With rVV10, we obtain for a neutral Te-on-Se antisite in W3MoSe2Te6 (P-6m2) (36-atom cell, from the pure elements) a formation enthalpy of 0.6 eV.
Calculations on a neutral interstitial C atom (Cᵢ) in Hf₂Zr₂Al₃ (#65) (28-atom supercell, elemental reference states) with LDA (remark: doubtful: it includes the strain energy of another functional's geometry) yield a formation enthalpy of 0.9 eV.
With PBEsol, we obtain for neutral antisite S on the Bi sublattice (S(Bi)) in SrBiBS₄ (#2) (28-atom supercell, elemental reference states) a formation enthalpy of 2.0 eV.
With MACE-MPA-0 (machine-learned potential), we obtain for a neutral B-site vacancy (V(B)) (site 5 of 6) in B₃P₂Sb (#156) (48-atom supercell, elemental reference states) a formation enthalpy of 2.3 eV.